formula, case, method, remark, contribution of initial-state effects to the aluminum 2p XPS shift compared with the same atom without the defect [eV]
Al2O3 on (0001)-oriented Al0.25Ga0.75N, Al atom (bonded to 3 N at 1.88 to 1.91 Å; 1.9 Å from the defect's centre; 6.0 Å into the Al0.25Ga0.75N from the interface at the Ga face (0001) of Al0.25Ga0.75N) at an N vacancy (charge 0; spin moment 1 μB; 6.1 Å into the Al0.25Ga0.75N from the interface at the N face (000-1) of Al0.25Ga0.75N) in a stack, PBEsol ΔSCF on HSE06 geometries, atoms' shifts narrowly missed their lab check; one small model of the interface; the glass has partly ordered; the frozen core made Al's shifts 12% off in test molecules, 0.70